First-principles data

Task: estimate the r2SCAN+rVV10 result for C8H5Mn2NO8 (space group P-1).
Answer: second-order elastic constant C44 26.9 GPa, second-order elastic constant C55 9.7 GPa, second-order elastic constant C66 8.8 GPa, second-order elastic constant C14 -3.3 GPa, second-order elastic constant C15 4.9 GPa and second-order elastic constant C16 1.1 GPa

Q: What does r2SCAN+rVV10 give for Ag3SbSe2S2 (space group C2)?
A: The second-order elastic constant C46 is -0.4 GPa.

Q: What does r2SCAN meta-GGA give for IrGeAs (space group P2₁/c, monoclinic)?
A: The second-order elastic constant C46 is 0.1 GPa.

Task: estimate the r2SCAN meta-GGA result for Ca4RhGa (space group C2/c).
Answer: second-order elastic constant C44 14.9 GPa, second-order elastic constant C55 10.6 GPa, second-order elastic constant C66 6.4 GPa, second-order elastic constant C15 12.1 GPa, second-order elastic constant C25 4.3 GPa and second-order elastic constant C35 0.3 GPa

Q: What does r2SCAN meta-GGA give for Rh₄Ge₃P (space group Pm, monoclinic)?
A: The second-order elastic constant C11 is 348 GPa, the second-order elastic constant C12 is 119 GPa, the second-order elastic constant C13 is 123 GPa, the second-order elastic constant C22 is 226 GPa, the second-order elastic constant C23 is 150 GPa and the second-order elastic constant C33 is 281 GPa.

Q: What does r2SCAN+U give for double perovskite Sm₂NiMnO₆?
A: The second-order elastic constant C44 is 109 GPa, the second-order elastic constant C55 is 90.3 GPa, the second-order elastic constant C66 is 96.3 GPa, the second-order elastic constant C15 is 0.7 GPa, the second-order elastic constant C25 is -8.2 GPa and the second-order elastic constant C35 is 9.6 GPa.

Q: What does r2SCAN meta-GGA give for Y8Mg (space group Fmmm)?
A: The second-order elastic constant C44 is 32.4 GPa, the second-order elastic constant C55 is 32.6 GPa and the second-order elastic constant C66 is 32.9 GPa.

Task: estimate the r2SCAN meta-GGA result for Ca2MnCu3Ge4 (space group P-4m2).
Answer: second-order elastic constant C11 123 GPa, second-order elastic constant C12 53.5 GPa, second-order elastic constant C13 66.0 GPa, second-order elastic constant C33 129 GPa, second-order elastic constant C44 41.0 GPa and second-order elastic constant C66 40.8 GPa